Calculated properties

At the DLPNO-CCSD(T)/CBS//B3LYP-D4 plus ωB97M-V/SMD solvation level, the aqueous oxidation of the Si-H bond of Si(CH3)3-H (a cluster model of hydrogen-rich SiC or SiCO) by HO2⁻ (3 further explicit waters, etchant at 1 mol/L, an alternative to the lowest path found, one-step oxidation) (remark: this method missed its lab check) shows a largest free energy barrier at 25 °C measured from the reactants or any preceding minimum of 99.8 kJ mol⁻¹.
At the LC-ωPBE-D3(BJ)/SMD//B3LYP-D4 level, Si–Ge bond oxidation in SiH(GeH₃)(OH)-GeH₃ (SiGe cluster model) by aqueous H₂SO₅ (3 further explicit waters, etchant at 1 mol/L, its parts already together, multistep oxidation) (remark: this method missed its lab check; ωB97M-V's barriers for Ge and SiGe are far above those from measured etch rates) shows a largest free energy barrier at 25 °C measured from the reactants or any preceding minimum of 109.7 kJ mol⁻¹ and a log10 of the pseudo-first-order Eyring rate constant per bond in s⁻¹ at 25 °C and 1 mol/L preassociated etchant of -6.4.
According to ωB97M-V/C-PCM//B3LYP-D4, HO₂⁻ cleavage of the Si–N bond in Si(NHSiH₃)F₂–NHSiH₃ (Si3N4 cluster model) in aqueous solution, without O–O bond scission (3 further explicit waters, etchant at 1 mol/L, associative path) (remark: this method missed its lab check; ωB97M-V's Si-N barriers are far below those from measured etch rates) has a largest free energy barrier at 25 °C measured from the reactants or any preceding minimum of 51.2 kJ mol⁻¹ and a log10 of the reaction rate per bond in 1/s from the Eyring equation at 25 °C with 1 M etchant of 3.8.
According to LC-ωPBE-D3(BJ)/SMD//B3LYP-D4, the aqueous cleavage of the Si-Si bond of Si(OH)-Si at a corner of a ten-atom cage cut from silicon and capped with H, as on a (111) face (a cluster model of silicon) by HF with H3O⁺ (3 further explicit waters, etchant at 1 mol/L, its parts already together, associative path) (remark: this method missed its lab check; a lower path may exist) has a largest free energy barrier at 25 °C measured from the reactants or any preceding minimum of 131.6 kJ mol⁻¹ and a log10 of the pseudo-first-order Eyring rate constant per bond in s⁻¹ at 25 °C and 1 mol/L preassociated etchant of -10.3.
At the ωB97M-V/SMD//B3LYP-D4 level, the aqueous oxidation of the Ge-Si bond of Ge(OH)F2-SiH3 (a cluster model of SiGe) by H2O2 (3 further explicit waters, etchant at 1 mol/L, an alternative to the lowest path found, multistep oxidation) (remark: this method missed its lab check; rough, as a constrained structure stands in for a saddle; probably too high, as this functional overestimates saddles with a long O-O bond; ωB97M-V's barriers for Ge and SiGe are far above those from measured etch rates) shows a largest free energy barrier at 25 °C measured from the reactants or any preceding minimum of 91.6 kJ mol⁻¹.
According to ωB97M-V/SMD//B3LYP-D4, the aqueous SiF₃-SiH₃ + H2O reaction assisted by H₃PO₄ (Si–Si cleavage in a cluster model of silicon) (3 further explicit waters, etchant at 1 mol/L, associative path) (remark: this method missed its lab check) has a largest free energy barrier at 25 °C measured from the reactants or any preceding minimum of 118.5 kJ mol⁻¹, a log10 of the reaction rate per bond in 1/s from the Eyring equation at 25 °C with 1 M etchant of -8.0 and a dilute-limit log k at 25 °C (k = second-order Eyring rate constant per bond in M⁻¹ s⁻¹) of -8.0.
According to ωB97M-V/SMD//B3LYP-D4, wet-etch cleavage of the Si-C bond of Si(OH)₃-CF₃ by HF in water (cluster stand-in for an as-deposited or plasma-exposed low-k film) (3 further explicit waters, etchant at 1 mol/L, associative path) (remark: this method missed its lab check) has a largest free energy barrier at 25 °C measured from the reactants or any preceding minimum of 78.8 kJ mol⁻¹, a log10 of the reaction rate per bond in 1/s from the Eyring equation at 25 °C with 1 M etchant of -1.0 and a dilute-limit log k at 25 °C (k = second-order Eyring rate constant per bond in M⁻¹ s⁻¹) of -0.7.
At the LC-ωPBE-D3(BJ)/SMD//B3LYP-D4 level, the aqueous cleavage of the Hf-O bond of Hf(OH)3-OZr(OH)3 (a cluster model of doped or mixed HfO2) by HF with H3O⁺ (3 further explicit waters, etchant at 1 mol/L, its parts already together, a second alternative to the lowest path found, a path on which the metal first binds the new group) (remark: this method missed its lab check; the metal has fewer neighbors than in many solids, so may react far more easily than its film; the metal may hold too few waters; ωB97M-V's barriers on metals are below measured ones; forms with a further bridge, which can be much lower, were left out) shows a largest free energy barrier at 25 °C measured from the reactants or any preceding minimum of 59.7 kJ mol⁻¹.